compound & symmetry & case & theory & remark & formation enthalpy [eV atom⁻¹] & experimental value \\
\hline
Mn5Fe & Cm & - & PBEsol & - & -0.05 & - \\
Hf₆HgBi₂ & P6̄2m, #189 & - & LDA & doubtful: it includes the strain energy of another functional's geometry & -0.14 & - \\
cinnabar (HgS) & P3221 & - & LDA & - & -0.30 & formation enthalpy -57.7 kJ/mol (red, 298 K) \\
Sr₂SnPbO₆ & C2/m, #12 & - & LAK & doubtful: it includes the strain energy of another functional's geometry & -2.24 & - \\
YRu₂GeP & I4mm, #107 & - & MACE-MPA-0 (machine-learned potential) & - & -0.89 & - \\
Co₄Sn & R3̄m, #166 & - & HSE06 & doubtful & 0.19 & - \\
GeBiSbS4 & - & sheet & LDA & doubtful: it includes the strain energy of another functional's geometry & -0.30 & - \\
ReSn₂S₂Se₄ & P3m1, #156 & - & r²SCAN+rVV10 & - & -0.11 & - \\
CrTiSiC₃ & P3m1, #156 & - & PBEsol & - & 0.13 & - \\
Hf₅Se₃S & Cm, #8 & - & PBEsol & - & -1.08 & - \\
ordered Cd₀.₅Zn₀.₅Se₀.₅Te₀.₅ & R3m, #160 & - & PBEsol & - & -0.43 & - \\
RbZn₂I₅ & C2, #5 & - & PET-MAD-S 1.6 (machine-learned potential) & - & -1.11 & - \\
ScBi & Pm3̄m, #221 & - & mBEEF & - & -0.50 & - \\
Cd₄Sb₂Se & I4/mmm, #139 & - & WC & - & 0.22 & - \\
NaFeP & P4/nmm, #129 & - & vdW-DF-cx & - & -0.48 & - \\
Ga₅B₃N₇As & P3m1, #156 & - & rVV10 & - & -0.31 & - \\
ordered PtSe₁.₂Te₀.₈ & P3̄m1, #164 & - & SOGGA & doubtful: it includes the strain energy of another functional's geometry & -0.38 & - \\
MoCo3Si4 & R3 & - & r2SCAN & - & -0.31 & - \\
ordered In₀.₂Ga₀.₈Sb & Cm, #8 & - & HSE06 & - & -0.24 & - \\
Nb₃Si₅C₈ & P3m1, #156 & - & PET-OMat-S (machine-learned potential) & - & 0.06 & - \\
ordered CdSe₀.₈Te₀.₂ & Immm, #71 & - & r2SCAN & - & -0.58 & - \\
YbAu2 & Fd-3m & - & PET-OMat-S (machine-learned potential) & - & -0.57 & - \\
Na₂ScSbS₄ & P2/m, #10 & - & rMS-RPBEl & - & -1.17 & - \\
PtPdGeSi & Pm, #6 & - & BLYP & - & -0.37 & - \\
C₁₈H₁₂AgS₁₂ & P1̄, #2 & - & optB88-vdW & doubtful: it includes the strain energy of another functional's geometry & 0.03 & - \\
Hf₆GaN & R3̄, #148 & - & rSCAN & doubtful: it includes the strain energy of another functional's geometry & -0.61 & - \\
V₂NiRh & Cmcm, #63 & - & HSE06 & doubtful: it includes the strain energy of another functional's geometry & -0.29 & - \\
ordered AuGaTe₀.₂₅Se₁.₇₅ & Pm, #6 & - & r2SCAN & doubtful: it includes the strain energy of another functional's geometry & -0.39 & - \\
Hf₃PN & Cmcm, #63 & - & PBEsol & - & -1.46 & - \\
LuNi₃Si₂ & P6/mmm, #191 & - & PBEsol & - & -0.78 & - \\
VGe₂ & Fddd, #70 & - & PBEsol & - & -0.24 & - \\
Ir₄Cu₃Al & I4/mmm, #139 & - & OFR2 & - & -0.04 & - \\